With r²SCAN+rVV10, we obtain for Ag3 Cs1 Se2 (space group P3̄m1) an energy above hull (E_hull) of 56 meV per atom, an energy of cohesion of 3.09 eV atom⁻¹ and a density of 5.42 g/cm3.
Calculations on Ag3 Au2 Sr1 (space group P6/mmm) with r2SCAN yield a ρλ along the worst axis of 15.9 ×10⁻¹⁶ Ω m².